According to HSE, a neutral Ga interstitial in Mg2Pt3Ga2 [R-3m] (28-atom cell, from the pure elements) (remark: doubtful: it includes the strain energy of another functional's geometry) has a formation energy of 0.97 eV.
According to GGA-PBEsol, a neutral V_Ir center in IrLaAs2 [R-3m] (32-atom cell, μi = μi(pure element)) has a formation energy of 2.88 eV.
At the DFT-LDA level, a neutral K_Tl center in TlKS [P21/m] (36-atom cell, μi = μi(pure element)) (remark: doubtful: it includes the strain energy of another functional's geometry) shows a formation energy of -1.16 eV.
At the HSE level, a neutral Ge vacancy (site 4 of 8) in Ge8S3Se4Te [Pm] (32-atom cell, from the pure elements) (remark: doubtful: it includes the strain energy of another functional's geometry) shows a formation energy of 0.90 eV.